{"compound": "Na2BeSiSe4", "space_group": "C2", "method": "r²SCAN", "hole self-trapping energy [eV]": 0.12, "depth of the self-trapped hole's level [eV]": 0.79}
{"compound": "Ag2Au4Ga3Al3O12", "space_group": "C2/m", "method": "r²SCAN", "remark": "no self-trapped carrier was found", "hole self-trapping energy [eV]": 0.00}
{"compound": "Nb4XeF22", "space_group": "P1", "method": "r2SCAN+rVV10", "hole self-trapping energy [eV]": 1.46, "depth of the self-trapped hole's level [eV]": 3.76}
{"compound": "wulfenite (PbMoO4)", "space_group": "I4_1/a", "method": "r2SCAN+rVV10", "remark": "no self-trapped carrier was found", "hole self-trapping energy [eV]": 0.00}